First-principles data

Q: What does r2SCAN+rVV10 give for a free-standing (111) film of 5 cation layers cut from monoclinic (P21/c) Hf0.5Zr0.5O2 (Hf and Zr in alternate planes, with 4 × (O added as a peroxide) on each face per 49 Å² cell) (remark: not checked against measurements)?
A: The mean bond length of peroxide O bound to 2 cations (at the face with the higher vacuum level) is 2.19 Å, the mean Bader charge of peroxide O bound to 2 cations (at the face with the higher vacuum level) is -0.66 e, the mean bond length of peroxide O bound to 3 cations (at the face with the higher vacuum level) is 2.20 Å and the mean Bader charge of peroxide O bound to 3 cations (at the face with the higher vacuum level) is -0.79 e.

Q: What does r2SCAN+rVV10 give for an m-HfO2 (100) slab in vacuum (P21/c, 6 cation layers) (1 O adsorbed as peroxide per 27 Å² cell on each surface) (remark: not checked against measurements)?
A: The mean bond length of peroxide O bound to 2 cations (at the face with the higher vacuum level) is 2.15 Å and the mean Bader charge of peroxide O bound to 2 cations (at the face with the higher vacuum level) is -0.70 e.